First-principles data

At the HSE06, as a correction to r2SCAN+rVV10 level, Sr₂ScRuO₆(100) surface (C2/m) (remark: from the mean of two faces 1.8 eV apart; about 1.6 eV more on a face of like energy) shows an IP (HSE06) of 5.39 eV and a HSE06 electron affinity of 3.35 eV.
According to r2SCAN meta-GGA, PdPt₆Cu (Fm3̄m) has a net magnetic moment μ of 0.00 μ_B/atom.
According to DFT (PBEsol), Mg₃₆TcIr₁₇ (P4/mmm) has a K0 of 79 GPa.
At the r2SCAN meta-GGA level, Ba₆Mg₇F₂₆ (Immm) shows a net magnetic moment μ of 0.00 μ_B/atom.